DFT results

Formula	Space group	System	Functional	Calculated bandgap energy [eV]	lab value
cristobalite SiO$_2$	P4$_1$2$_1$2, No. 92	+1% biaxial strain in the (110) plane	LDA	5.54	unstrained SiO2 (phase not stated): band gap = 9.0 eV (300 K)